When gaseous Si(nPr)F3 (name: trifluoro(propyl)silane) is calculated with PBE0-D3(BJ)//ωB97X-D3(BJ) (remark: not checked against measurements; the ion is at best metastable), the VDE (anion) is 1.68 eV.
We ran HSE06 on r²SCAN geometries on an O atom (bonded to 4 In; 3.90 Å from the defect) at interstitial H (charge +1; as a hydroxyl; nearest metals In at 2.7 Å, In at 2.8 Å, In at 2.9 Å, In at 3.0 Å and In at 3.1 Å) in amorphous multicomponent oxide with In, Ga and Zn cations in a mole ratio of 4:1:1 (remark: such values missed their lab check; a learned potential made the glass; includes a lasting rearrangement of the glass) and found that its electric quadrupole coupling constant C_Q of the O-17 nucleus is 3.11 MHz.
We ran HSE06 on a C_i center in monoclinic ZrO2 [P21/c, no. 14] (charge +1, spin 1/2, about C1 symmetry, nucleus: Zr with 7 O at 2.07 to 2.37 Å and 1 C at 2.34 Å, 2.34 Å from the atom with the most spin) (remark: this charge is never the stable one; the isotropic part is numerically unsure by about 3 MHz; the isotropic part lacks core polarization) and found that its isotropic ⁹¹Zr HFCC is 9.89 MHz.
We ran r²SCAN-D4//rev-vdW-DF2 on solid Ir(C5Me5)(allyl)(C2F5) (C2F5 has SMILES F[C-](F)C(F)(F)F) (molecular crystal, space group P-1, 4 formula units per primitive cell) (remark: the same calculation in rev-vdW-DF2 missed its lab check on differences between like compounds) and found that its static energy of sublimation ΔE_sub, phonons and molecular vibrations excluded is 111.8 kJ/mol, its enthalpy of sublimation at 298 K, estimated as the static sublimation energy minus 2RT is 106.9 kJ/mol and its ΔE_disp (D4 part of the static sublimation energy) is 64.0 kJ/mol.